compound & case & theory & remark & result \\
\hline
hydrogen interstitial solute in the (103)[010] symmetric tilt grain boundary of MoSi2 with the C11b structure & solute in its most stable interstitial site, area per solute 0.99 nm² & r2SCAN & not checked against measurements & segregation energy, E_seg, with the solute at an interstitial site in bulk MoSi2 as reference (negative for attraction) 0.00 eV \\
interstitial B at the metastable form of the coincidence interface of tetragonal MoSi2(110) with O-terminated α-quartz SiO2(0001) & lowest-energy interstitial site, 1 solute per 1.59 nm², 9:7 surface-cell coincidence, twist 19°, SiO2 strain 4.4% and 4% & r2SCAN & not checked against measurements; an idealized interface, with no sites tried inside the SiO2; the partner has distorted; the clean interface may be only metastable; the host has moments that may be an artifact & segregation energy, E_seg, with the solute at an interstitial site in bulk MoSi2 as reference (negative for attraction) -2.46 eV \\
interstitial O at the coincidence interface of tetragonal MoSi2(110) with two sheets of graphene & most stable interstitial site, one solute atom per 0.71 nm², matched at 4:13 surface cells, rotated by 13.9°, graphene strained by 2.1% and 1.8% & r2SCAN+rVV10 & not checked against measurements; an idealized interface, with no sites tried inside the graphene & segregation energy, E_seg, with the solute at an interstitial site in bulk MoSi2 as reference (negative for attraction) -4.46 eV \\
interstitial N at the coincidence interface of tetragonal MoSi2(110) with Ti-terminated TiN(111) & one solute atom per 0.71 nm², matched at 4:9 surface cells, rotated by 0.1°, TiN strained by 0.9% and 0.6% & r2SCAN & not checked against measurements; an idealized interface, with no sites tried inside the TiN & most negative segregation energy from an interstitial site in bulk MoSi2 (negative if segregation is favoured) -3.84 eV \\